DFT results

Q: What does PBEsol ΔSCF on r2SCAN+rVV10 geometries give for a surface Al atom (bonded to F and 3 N; 1.8 Å below the adsorbate-free surface's top heavy atom; Al-F 1.66 Å, Al-N 1.87 to 1.90 Å; one of 2 alike) beside intact adsorbed AlCl3 on AlN (0001) face with adsorbed fluorine (F/top-layer Al atomic ratio = 0.75) (adsorbed at an areal density of 1.00/nm²) (remark: its lab check passed, but had no case like this; the slab has an unscreened polarization field; partly dissociated, with a bond stretched by over 18%; the slab's own field lowers the top's lines by roughly 0.55 eV against the substrate's; its calibration, in a metal, may not carry over; at best metastable, as a reacted form is lower; a bond of the surface opens)?
A: The core-level Al 2p3/2 binding energy (from the vacuum level of the adsorbate-free surface, calibrated to one measured line) is 79.40 eV.

Task: estimate the HSE06 on r2SCAN geometries (VASP) result for interstitial Cu at the antiphase boundary on (110) in GaP (F-43m) (after sliding sideways from the ideal structure, charge +1, relative to its lowest site in the bulk) (remark: not checked against measurements).
Answer: site energy (1.6 Å from the fault's middle, beside 3 P and 3 Ga) 0.037 eV

Q: What does r2SCAN on HSE06 geometries give for Sr on Hf's site next to Ti on Hf's site in monoclinic HfO2 (P21/c) (charge -1, spin 1/2, about C1 symmetry, nucleus: O with 3 Hf at 2.05 to 2.12 Å, 2.68 Å from the atom with the most spin) (remark: this charge is never the stable one)?
A: The net spin on the atom (in its Voronoi cell) is 0.029 electrons.

Task: estimate the TASK on r2SCAN+rVV10 geometries result for a shorted capacitor of tetragonal (P4mm) PbZr0.5Ti0.5O3 (001) between TiC(001) electrodes (17 cation planes thick, ending in (Zr,Ti)O2, ordered alloy, rock-salt TiC strained to fit the film, abrupt single-domain model) (remark: the same calculation in r2SCAN+rVV10 missed its lab check; the electrode is strained by up to 7.7%; carriers spilled into the film in r2SCAN+rVV10, so barriers and fields reflect a pinned band edge, not the interface; includes any change in the interface's bonding).
Answer: change in the electron barrier on polarization switching (pointing away from the electrode minus toward it) 1.51 eV

Q: What does r2SCAN+rVV10 give for the reaction O-H* + BCl3 + MeNH2 → O-BCl2* + MeNH2·HCl (first ligand exchange) on α-cristobalite SiO2(101) with 4.9 single silanols per nm² (1.63 nm² cell)?
A: The length of the new B-O bond in the product is 1.32 Å.

Task: estimate the RPBE on r2SCAN geometries result for the Si primary knock-on atom (PKA) in Si3N4 (one simulation in a β-Si3N4-type supercell of 182 atoms at 0 K, 106 eV transferred to an atom bound to 4 nitrogen atoms, directed roughly 3° off [0001] and 31° off the direction of a bonded atom, along a line passing 0.1 Å from the silicon atom 2.9 Å further on) (remark: not checked against measurements).
Answer: potential energy over the perfect crystal's (at the trajectory's highest frame) 72.50 eV

Task: estimate the DFT-r2SCAN result for Cu-site Mg at the symmetric tilt grain boundary with (112) boundary plane and [1-10] tilt axis in θ-CuAl2 (lowest-energy site, one solute atom per 0.83 nm²).
Answer: shortest Mg-Cu distance from the solute 2.49 Å, shortest Mg-Al distance from the solute 2.62 Å and Voronoi volume of the Mg solute 15.8 Å³

Task: estimate the PBEsol on r2SCAN geometries result for N on O's site (4.0 Å into the orthorhombic Hf0.5Zr0.5O2 from the electrode's outer plane that the polarization points towards; nearest its centre are N at 0.0 Å, Hf at 2.0 Å and Zr at 2.1 Å) in a stack of TiN(111)/Hf0.5Zr0.5O2 (orthorhombic)/TiN(111) + 5.6 O/nm² (remark: atoms' shifts narrowly missed their lab check; one small model of the interface; the oxide has a head-to-head domain wall).
Answer: initial-state Hf 4f binding-energy shift caused by the defect (one atom 2.0 Å from the defect's centre) -0.31 eV, initial-state Zr 3d binding-energy shift caused by the defect (one atom 2.1 Å from the defect's centre) -0.22 eV, initial-state Hf 4f binding-energy shift caused by the defect (one atom 2.1 Å from the defect's centre) -0.27 eV, initial-state Zr 3d binding-energy shift caused by the defect (one atom 2.4 Å from the defect's centre) 0.02 eV, initial-state O 1s binding-energy shift caused by the defect (one atom 2.5 Å from the defect's centre, the lower in value of 2 sorts there) -0.22 eV and initial-state O 1s binding-energy shift caused by the defect (one atom 2.5 Å from the defect's centre, the higher in value of 2 sorts there) -0.08 eV